First-principles data

bare amorphous InGaZnO4, recoil ejection of O from the surface, kick along the outward normal to the O atom, which has 1 O-Zn and 2 O-Ga bonds to the surface and lies 0.90 Å below the highest atom, 1.16 nm² cell at 0 K, one trajectory after a recoil of 8.014 eV / r²SCAN molecular dynamics (remark: a learned potential made the glass) / O restoring force (t = 5.57 fs): 3.51 eV/Å / O restoring force (t = 11.88 fs): 5.53 eV/Å / O restoring force (t = 18.79 fs): 5.18 eV/Å / O restoring force (t = 31.23 fs): 1.20 eV/Å / O restoring force (t = 47.81 fs): 0.54 eV/Å / O restoring force (t = 68.81 fs): 0.19 eV/Å